ordered Hf0.5Zr0.5O2 in Pc, O vacancy next to interstitial H, at an O site coordinated by 2 Hf and 1 Zr (mean distance 2.11 Å), magnetic moment 0 μB in charge state +3 and 1 μB in charge state +2
functional: r2SCAN + one-dimensional multiphonon theory with HSE06 coupling
remark: one charge is never the lowest (negative U); the pair isn't bound at some charges; from an extrapolated curve; near or past the s-wave limit, so it only shows fast capture; such values missed their lab check badly, and real capture can be far faster
direct NMP electron capture cross section, 300 K, charge state +3: 8.6e-14 cm²

wurtzite GaN in P63mc, Ca on Ga's site next to a vacancy of Ga, net spin 1 μB at charge +1 and 0 μB at charge 0
functional: HISS + one-dimensional multiphonon theory with HSE06 coupling
remark: the same atoms are lower as another defect; from an extrapolated curve; depends on where the coupling is taken; such values missed their lab check badly, and real capture can be far faster
σp(T = 300 K) for direct multiphonon capture of a hole at a defect of charge 0: 9.2e-16 cm²

Al1 N1, As on the Al site, spin-polarized, total moment 1 μB at charge state +1 and 0 μB at charge state 0
functional: DD-r2SCAN + one-dimensional multiphonon theory with HSE06 coupling
remark: one charge is never the lowest (negative U); one vibration describes it poorly; depends on where the coupling is taken; such values missed their lab check badly, and real capture can be far faster
σp(T = 300 K) for direct multiphonon capture of a hole at a defect of charge 0: 7.8e-23 cm²

β-Si3N4, P on the Si site next to P on the Si site, spin-polarized, total moment 0 μB at charge state +2 and 1 μB at charge state +1
functional: HISS + one-dimensional multiphonon theory with HSE06 coupling
remark: one charge is never the lowest (negative U); the pair isn't bound at some charges; such values missed their lab check badly, and real capture can be far faster
σp(T = 300 K) for direct multiphonon capture of a hole at a defect of charge +1: 7.6e-23 cm²

monoclinic HfO2, Ca on the Hf site next to interstitial F, M_tot = 1 μ_B at q = -2, M_tot = 0 μ_B at q = -3, metastable state at q = -3
functional: HSE06 + one-dimensional multiphonon theory
remark: one charge is never the lowest (negative U); the host also self-traps holes; from an extrapolated curve; other routes probably dominate; near or past the s-wave limit, so it only shows fast capture; depends on where the coupling is taken; such values missed their lab check badly, and real capture can be far faster
σp(T = 300 K) for direct multiphonon capture of a hole at a defect of charge -3: 7.1e-15 cm²
σp(T = 150 K) for direct multiphonon capture of a hole at a defect of charge -3: 5.5e-15 cm²
σp(T = 450 K) for direct multiphonon capture of a hole at a defect of charge -3: 1e-14 cm²
hole trapping coefficient at 300 K via direct multiphonon emission, trap charge state -3 prior to capture: 4.7e-08 cm³/s
activation energy of the hole capture cross section near 300 K for charge state -3: 0.02 eV

zinc-blende SiC, B on the Si site, spin-polarized, total moment 1 μB at charge state 0 and 0 μB at charge state -1
functional: r2SCAN + one-dimensional multiphonon theory with HSE06 coupling
remark: such values missed their lab check badly, and real capture can be far faster
direct NMP electron capture cross section, 300 K, charge state 0: 1e-16 cm²

O1 Zn1, Au on the Zn site, spin-polarized, total moment 1 μB at charge state +2 and 0 μB at charge state +1
functional: HSE06 + one-dimensional multiphonon theory
remark: such values missed their lab check badly, and real capture can be far faster
σp(T = 300 K) for direct multiphonon capture of a hole at a defect of charge +1: 1.7e-19 cm²
σp(T = 150 K) for direct multiphonon capture of a hole at a defect of charge +1: 2.6e-21 cm²
σp(T = 450 K) for direct multiphonon capture of a hole at a defect of charge +1: 1.2e-18 cm²
hole trapping coefficient at 300 K via direct multiphonon emission, trap charge state +1 prior to capture: 1.6e-12 cm³/s
activation energy of the hole capture cross section near 300 K for charge state +1: 0.14 eV

rutile SnO2, Fe on the Sn site, spin-polarized, total moment 4 μB at charge state 0 and 5 μB at charge state -1
functional: DD-r2SCAN + one-dimensional multiphonon theory with HSE06 coupling
remark: from an extrapolated curve; other routes probably dominate; such values missed their lab check badly, and real capture can be far faster
σp(T = 300 K) for direct multiphonon capture of a hole at a defect of charge -1: 9.4e-18 cm²